First-principles data

crystal & space group & case & method & remark & result \\
\hline
monoclinic ordered Hf$_{0.5}$Zr$_{0.5}$TaO$_4$ & Pm & - & DFT (PBEsol) & - & average DOS within approximately ±0.4 eV of the Fermi level 0.395 states/eV per atom \\
hexagonal NbTa$_2$C$_3$ & P$\bar{6}$m2 & -2% strain applied along the [0001] axis & r²SCAN+rVV10 & - & average DOS within approximately ±0.4 eV of the Fermi level 0.401 states/eV per atom \\
trigonal TaZrHfN$_3$ & P$\bar{3}$m1 & - & DFT (PBEsol) & - & average DOS within approximately ±0.4 eV of the Fermi level 0.362 states/eV per atom \\
Cu2Cd2N & P4/mmm & - & DFT (PBEsol) & - & average DOS within approximately ±0.4 eV of the Fermi level 0.354 states/eV per atom \\
cubic GaMo$_4$S$_8$ & F$\bar{4}$3m & - & DFT (PBE) & doubtful & average DOS within approximately ±0.4 eV of the Fermi level 0.370 states/eV per atom \\
TaNb5N6 & C2/m & - & DFT (LDA) & - & average DOS within approximately ±0.4 eV of the Fermi level 0.295 states/eV per atom \\
hexagonal Li$_9$Ge$_4$ & P6$_3$/mmc & [1$\bar{1}$00]–[11$\bar{2}$0] shear strain: +1.12% & DFT (PBE) & - & average DOS within approximately ±0.4 eV of the Fermi level 0.206 states/eV per atom; total energy per atom referenced to zero strain 0.151 meV atom⁻¹; shear stress τ 0.291 GPa \\
monoclinic ordered TaS$_{0.5}$Se$_{1.5}$ & Pm & - & TPSS & doubtful: the average over energy may be far from the value at the Fermi level itself, and can even change the other way & average DOS within approximately ±0.4 eV of the Fermi level 0.609 states/eV per atom \\
hexagonal NiRhCo$_2$P$_2$ & P$\bar{6}$2m & +2% strain applied along the [0001] axis & DFT (PBEsol) & doubtful & average DOS within approximately ±0.4 eV of the Fermi level 0.803 states/eV per atom; spin polarization near E$_F$ -48.27 % \\
tetragonal ordered Zr$_{0.25}$Ti$_{0.75}$Se$_2$ & P$\bar{4}$m2 & ε$_{biax}$ = +2% in the (100) plane & rev-vdW-DF2 & - & average DOS within approximately ±0.4 eV of the Fermi level 0.415 states/eV per atom \\
tetragonal Cu$_8$NiSb$_3$ & I$\bar{4}$m2 & under uniaxial strain of +1% in the [001] direction, other dimensions fixed & DFT (PBE) & - & average DOS within approximately ±0.4 eV of the Fermi level 0.370 states/eV per atom \\
Si3C & P3m1 & +1.6% biaxial strain in the (0001) plane & DFT (r2SCAN) & - & average DOS within approximately ±0.4 eV of the Fermi level 0.135 states/eV per atom; total energy per atom referenced to zero strain 5.804 meV atom⁻¹; average in-plane stress (tensile positive) 3.822 GPa \\
SbNb2AsO10 & Pm & +3.6% biaxial strain in the (001) plane, other dimensions held & DFT (PBE) & doubtful & average DOS within approximately ±0.4 eV of the Fermi level 0.147 states/eV per atom \\
monoclinic Si$_8$C$_7$Ge & Pm & +1.2% strain applied along the [001] axis & DFT (r2SCAN) & - & average DOS within approximately ±0.4 eV of the Fermi level 0.066 states/eV per atom; total energy per atom referenced to zero strain 2.079 meV atom⁻¹; applied uniaxial stress (σ > 0 for tension) 4.866 GPa \\
monoclinic NbTaZrN$_3$ & C2/c & +1% strain applied along the [001] axis & DFT (r2SCAN) & - & average DOS within approximately ±0.4 eV of the Fermi level 0.325 states/eV per atom \\
hexagonal Fe$_6$HfGe$_6$ & P6/mmm & non-spin-polarized & DFT (PBE) & doubtful & average DOS within approximately ±0.4 eV of the Fermi level 1.366 states/eV per atom \\